rev-vdW-DF2//r²SCAN+rVV10 run on NH-terminated TiN(111) (a full NH monolayer on the sites of the next N layer), reaction MoF6 → MoF5* + F*, 0.93 nm² periodic slab model (remark: r2SCAN+rVV10 missed its lab check on barriers; a structure isn't fully relaxed) finished: apparent activation energy relative to the separated reactants = -0.31 eV
rev-vdW-DF2//r²SCAN+rVV10 run on amorphous HfO2 film surface with an areal OH density of 6.7/nm², reaction [C6H6N]* + HfCp(OMe)3 → OMe* + [C6H6N]Hf(C5H5)(OMe)2 (HfCp(OMe)3 = (cyclopentadienyl)trimethoxohafnium) at a full inhibitor layer of aniline (bound by aniline + OH* → C6H6N* + H2O; 4.2 per nm²), less one molecule per cell,, 1.19 nm² periodic slab model (remark: not checked against measurements; from a constrained structure, not a true saddle; one patch of a glass that a learned potential made; the products lie above the transition state) finished: apparent activation energy relative to the separated reactants = 0.12 eV
optB88-vdW//r²SCAN+rVV10 run on pristine W(110), reaction Mo(NMe2)4 → C8H23MoN4* + H* (by C-H scission; Mo(NMe2)4 = tetrakis(dimethylamido)molybdenum) at a full inhibitor layer of aniline (bound by aniline → C6H6N* + ½ H2; 2.7 per nm²), 1.48 nm² periodic slab model (remark: not checked against measurements; the inhibitors move aside, over an unknown barrier) finished: apparent activation energy relative to the separated reactants = 0.07 eV, ΔE‡ (from the adsorbed state) = 1.07 eV, ΔETS = ETS(with inhibitor) − ETS(without inhibitor), best site on each surface = 3.72 eV, adsorbed-product state energy with respect to the isolated reactants = -0.38 eV
optB88-vdW//r²SCAN+rVV10 run on pristine Ru(0001), reaction [C6H15O3Si]* + HfCp2Me2 → Me* + [C6H15O3Si]Hf(C5H5)2Me* (HfCp2Me2 = bis(cyclopentadienyl)dimethylhafnium) at a full inhibitor layer of trimethoxy(propyl)silane (bound by Si(nPr)(OMe)3 → SiC6H15O3* + ½ H2; 1.9 per nm²), 1.57 nm² periodic slab model (remark: not checked against measurements; an unconfirmed saddle) finished: apparent activation energy relative to the separated reactants = 0.60 eV, ΔE‡ (from the adsorbed state) = 1.45 eV